Simulation summary

With HSE06 on r2SCAN geometries, we obtain for an In atom (neighbours O at 2.06, 2.10, 2.11, 2.15 and 2.41 Å; nearest metal In at 3.09 Å; 2.15 Å from the defect) at an O vacancy (charge +1; the missing O was bonded to 3 In; nearest metals In at 2.1 Å, In at 2.3 Å, In at 2.5 Å, Ga at 3.2 Å and Zn at 3.6 Å) in InGaZnO4 (amorphous, low density, 4.75 g/cm³) (remark: not checked against measurements; a learned potential made the glass; it may ionize in a larger cell; this method's Ga and In couplings were 30 to 70% too small in two measured radicals; the isotropic part lacks core polarization; this form is never the stable one in HSE06) an isotropic ¹¹⁵In hyperfine coupling of 840 MHz, a principal ¹¹⁵In hyperfine value (smallest in size) of 825 MHz, a principal ¹¹⁵In hyperfine value (middle in size) of 826 MHz and a principal ¹¹⁵In hyperfine value (largest in size) of 868 MHz.

Calculations on an In atom (neighbours O at 2.12, 2.13, 2.14, 2.15 and 2.18 Å; nearest metal In at 2.99 Å; 2.16 Å from the defect) with the most spin in its sphere at an O vacancy (charge +1; the missing O was bonded to 4 In; nearest metals In at 2.2 Å, In at 2.3 Å, In at 2.5 Å, In at 2.7 Å and Ga at 3.3 Å) in amorphous 4:1:1 indium-gallium-zinc oxide with r2SCAN (remark: not checked against measurements; a learned potential made the glass; it may ionize in a larger cell; this method's Ga and In couplings were 30 to 70% too small in two measured radicals; the isotropic part lacks core polarization; this form is never the stable one in HSE06) yield an isotropic ¹¹⁵In hyperfine coupling of 1280 MHz, a principal ¹¹⁵In hyperfine value (smallest in size) of 1236 MHz, a principal ¹¹⁵In hyperfine value (middle in size) of 1238 MHz and a principal ¹¹⁵In hyperfine value (largest in size) of 1365 MHz.

Calculations on an In atom (neighbours O at 2.09, 2.13, 2.15, 2.24, 2.26 and 2.31 Å; nearest metal In at 3.25 Å; 3.88 Å from the defect) at an O vacancy (charge +1; the missing O was bonded to 1 In, 1 Ga and 1 Zn; nearest metals Ga at 1.7 Å, Zn at 2.0 Å, In at 2.1 Å, In at 3.2 Å and Zn at 3.5 Å) in amorphous 2:3:1 indium-gallium-zinc oxide with r2SCAN (remark: not checked against measurements; a learned potential made the glass; this method's Ga and In couplings were 30 to 70% too small in two measured radicals; the isotropic part lacks core polarization; this form is never the stable one in HSE06) yield an isotropic ¹¹⁵In hyperfine coupling of 58.1 MHz, a principal ¹¹⁵In hyperfine value (smallest in size) of 55.9 MHz, a principal ¹¹⁵In hyperfine value (middle in size) of 56.2 MHz and a principal ¹¹⁵In hyperfine value (largest in size) of 62.2 MHz.

With LAK on r2SCAN geometries, we obtain for an In atom (neighbours O at 2.05, 2.14, 2.17, 2.23 and 2.42 Å; H at 2.12 Å; nearest metal Zn at 3.03 Å; 2.12 Å from the defect) at an O vacancy holding two H (charge +1; as two H on metals; the missing O was bonded to 2 In and 1 Zn; nearest metals Zn at 1.8 Å, In at 2.1 Å, In at 2.2 Å, In at 3.2 Å and In at 3.4 Å) in amorphous InZnO_x (In/Zn = 1/1) (remark: a learned potential made the glass; the structure isn't a minimum in HSE06; the isotropic part lacks core polarization; this form is never the stable one in HSE06) an isotropic ¹¹⁵In hyperfine coupling of -52.1 MHz, a principal ¹¹⁵In hyperfine value (smallest in size) of -49.5 MHz, a principal ¹¹⁵In hyperfine value (middle in size) of -52.2 MHz and a principal ¹¹⁵In hyperfine value (largest in size) of -54.5 MHz.

With HSE06 on r2SCAN geometries, we obtain for an In atom (neighbours O at 2.05, 2.13, 2.20 and 2.23 Å; nearest metal Zn at 2.82 Å; 2.13 Å from the defect) with the most spin in its sphere at an O vacancy holding one H (charge 0; as H on metal; the missing O was bonded to 2 In and 1 Zn; nearest metals Zn at 1.8 Å, In at 2.1 Å, In at 2.4 Å, Zn at 2.9 Å and Ga at 3.6 Å) in amorphous In-Ga-Zn oxide (In:Ga:Zn = 2:1:2) (remark: not checked against measurements; a learned potential made the glass; this method's Ga and In couplings were 30 to 70% too small in two measured radicals; the isotropic part lacks core polarization; this form is never the stable one in HSE06) an isotropic ¹¹⁵In hyperfine coupling of 3212 MHz, a principal ¹¹⁵In hyperfine value (smallest in size) of 3112 MHz, a principal ¹¹⁵In hyperfine value (middle in size) of 3120 MHz and a principal ¹¹⁵In hyperfine value (largest in size) of 3404 MHz.

With HSE06 on r2SCAN geometries, we obtain for an In atom (neighbours O at 2.16, 2.20, 2.21, 2.24, 2.32 and 2.34 Å; nearest metal Ga at 3.06 Å; 2.68 Å from the defect) at an O vacancy holding one H (charge 0; as H on metal; the missing O was bonded to 1 In and 2 Ga; nearest metals In at 1.7 Å, Ga at 1.8 Å, In at 2.7 Å, Ga at 2.8 Å and Ga at 3.3 Å) in amorphous 1:2:1 indium-gallium-zinc oxide (remark: not checked against measurements; a learned potential made the glass; it may ionize in a larger cell; this method's Ga and In couplings were 30 to 70% too small in two measured radicals; the isotropic part lacks core polarization; this form is never the stable one in HSE06) an isotropic ¹¹⁵In hyperfine coupling of 144 MHz, a principal ¹¹⁵In hyperfine value (smallest in size) of 143 MHz, a principal ¹¹⁵In hyperfine value (middle in size) of 143 MHz and a principal ¹¹⁵In hyperfine value (largest in size) of 145 MHz.

With LAK on r2SCAN geometries, we obtain for an In atom (neighbours O at 2.11, 2.14, 2.16, 2.21, 2.27 and 2.29 Å; nearest metal Zn at 2.85 Å; 3.87 Å from the defect) at interstitial H (charge 0; as H on metal; nearest metals Zn at 1.7 Å, Zn at 2.3 Å, In at 2.7 Å, Ga at 2.7 Å and Zn at 3.0 Å) in amorphous 1:1:2 indium-gallium-zinc oxide (remark: a learned potential made the glass; the isotropic part lacks core polarization; this form is never the stable one in HSE06) an isotropic ¹¹⁵In hyperfine coupling of -31.4 MHz, a principal ¹¹⁵In hyperfine value (smallest in size) of -29.8 MHz, a principal ¹¹⁵In hyperfine value (middle in size) of -31.7 MHz and a principal ¹¹⁵In hyperfine value (largest in size) of -32.5 MHz.

With HSE06 on r2SCAN geometries, we obtain for an In atom (neighbours O at 2.04, 2.06, 2.13, 2.18 and 2.27 Å; nearest metal Ga at 3.01 Å; 5.11 Å from the defect) at an O vacancy (charge +1; the missing O was bonded to 2 In and 1 Ga; nearest metals In at 2.0 Å, Ga at 3.1 Å, In at 3.1 Å, Ga at 3.2 Å and Ga at 3.2 Å) in amorphous InGaO_x (In/Ga = 1/1) (remark: not checked against measurements; a learned potential made the glass; this method's Ga and In couplings were 30 to 70% too small in two measured radicals; the isotropic part lacks core polarization; this form is never the stable one in HSE06) an isotropic ¹¹⁵In hyperfine coupling of 113 MHz, a principal ¹¹⁵In hyperfine value (smallest in size) of 110 MHz, a principal ¹¹⁵In hyperfine value (middle in size) of 110 MHz and a principal ¹¹⁵In hyperfine value (largest in size) of 120 MHz.

Calculations on an In atom (neighbours O at 2.07, 2.11, 2.13 and 2.24 Å; nearest metal Ga at 2.81 Å; 2.77 Å from the defect) with the most spin in its sphere at an O vacancy holding one H (charge 0; as H on metal; the missing O was bonded to 3 In and 1 Ga; nearest metals Ga at 1.8 Å, In at 2.2 Å, In at 2.4 Å, In at 2.8 Å and Ga at 3.0 Å) in amorphous In-Ga oxide (In:Ga = 1:2) with HSE06 on r2SCAN geometries (remark: not checked against measurements; a learned potential made the glass; this method's Ga and In couplings were 30 to 70% too small in two measured radicals; the isotropic part lacks core polarization; this form is never the stable one in HSE06) yield an isotropic ¹¹⁵In hyperfine coupling of 2667 MHz, a principal ¹¹⁵In hyperfine value (smallest in size) of 2588 MHz, a principal ¹¹⁵In hyperfine value (middle in size) of 2594 MHz and a principal ¹¹⁵In hyperfine value (largest in size) of 2817 MHz.

Calculations on an In atom (neighbours O at 2.15, 2.17, 2.30, 2.32 and 2.45 Å; nearest metal Zn at 3.15 Å; 2.11 Å from the defect) with the most spin in its sphere at an O vacancy (charge +1; the missing O was bonded to 2 In, 1 Ga and 1 Zn; nearest metals In at 2.1 Å, Zn at 2.3 Å, In at 2.6 Å, In at 3.2 Å and Ga at 3.2 Å) in amorphous In-Ga-Zn oxide (In:Ga:Zn = 5:1:3) with r2SCAN (remark: not checked against measurements; a learned potential made the glass; it may ionize in a larger cell; this method's Ga and In couplings were 30 to 70% too small in two measured radicals; the isotropic part lacks core polarization; this form is never the stable one in HSE06) yield an isotropic ¹¹⁵In hyperfine coupling of 4007 MHz, a principal ¹¹⁵In hyperfine value (smallest in size) of 3935 MHz, a principal ¹¹⁵In hyperfine value (middle in size) of 3938 MHz and a principal ¹¹⁵In hyperfine value (largest in size) of 4147 MHz.

Calculations on an In atom (neighbours O at 2.11, 2.17, 2.17, 2.18 and 2.21 Å; nearest metal Ga at 3.11 Å; 2.64 Å from the defect) at an O vacancy holding one H (charge 0; as H on metal; the missing O was bonded to 3 In and 1 Zn; nearest metals Ga at 1.7 Å, In at 1.8 Å, In at 2.3 Å, Zn at 2.9 Å and In at 3.6 Å) in amorphous 2:1:1 indium-gallium-zinc oxide with LAK on r2SCAN geometries (remark: not checked against measurements; a learned potential made the glass; the isotropic part lacks core polarization; this form is never the stable one in HSE06) yield an isotropic ¹¹⁵In hyperfine coupling of 119 MHz, a principal ¹¹⁵In hyperfine value (smallest in size) of 114 MHz, a principal ¹¹⁵In hyperfine value (middle in size) of 115 MHz and a principal ¹¹⁵In hyperfine value (largest in size) of 127 MHz.

Calculations on an In atom (neighbours O at 2.07, 2.13, 2.21 and 2.22 Å; nearest metal Zn at 3.24 Å; 2.04 Å from the defect) with the most spin in its sphere at an O vacancy (charge +1; the missing O was bonded to 4 In; nearest metals In at 2.0 Å, In at 2.3 Å, In at 2.4 Å, In at 2.8 Å and Zn at 3.7 Å) in amorphous InZnO_x (In/Zn = 2/1) with HSE06 on r2SCAN geometries (remark: not checked against measurements; a learned potential made the glass; the structure isn't a minimum in HSE06; it may ionize in a larger cell; this method's Ga and In couplings were 30 to 70% too small in two measured radicals; the isotropic part lacks core polarization; this form is never the stable one in HSE06) yield an isotropic ¹¹⁵In hyperfine coupling of 4169 MHz, a principal ¹¹⁵In hyperfine value (smallest in size) of 4070 MHz, a principal ¹¹⁵In hyperfine value (middle in size) of 4072 MHz and a principal ¹¹⁵In hyperfine value (largest in size) of 4365 MHz.